First-principles data

ordered Ga₀.₅Al₀.₅N (Pmn2₁); HSE06@PBE; computed band gap E_g 4.28 eV